Simulation summary

cubic lanthanum orthoferrite (space group Pm-3m) (P = 5 GPa) was studied in r²SCAN (remark: doubtful), where its magnetic moment per atom equals 0.78 μB per atom. In experiments on LaFeO3 (orthorhombic perovskite, Pnma) at ambient pressure, the saturation moment per atom is 0.0088 μB (single crystal, in a saturating field, weak ferromagnetic moment of canted antiferromagnet).

Within PBEsol, RuCo (space group R-3m) (+3.6% shear strain between [11-20] and [1-100]) (remark: not the ground state) is found to have a magnetic moment per atom of 0.44 μB per atom.

Rb2SrSnIBr5 (space group Pmmm) (at 2 GPa) was studied in PET-MAD-S 1.6+D3(BJ) (machine-learned potential), where its atomic volume equals 38.1 Å³ per atom.

Within PBE, trigonal Cu5Zn (space group P-3m1) (under biaxial strain of -1.2% in the (11-20) plane) is found to have an average DOS within approximately ±0.2 eV of the Fermi level of 0.285 states/eV per atom.

Within HSE06@PBE, orthorhombic Pb6W2O10Br3Cl (space group Amm2) is found to have a calculated Eg (direct) of 3.931 eV.

cubic perovskite CsCaF3 (space group Pm-3m) was studied in PBEsol, where its electron effective mass equals 0.44 mₑ.

ZrMoPBr (space group Pmm2) (on the lattice of ZrMoPI) was studied in r²SCAN, where its average DOS within approximately ±0.2 eV of the Fermi level equals 0.329 states/eV per atom and its average electron speed at the Fermi level equals 4.427 10⁵ m/s.

Hf2NP (space group R-3m) was studied in PBE, where its atomic volume equals 14.8 Å³ per atom.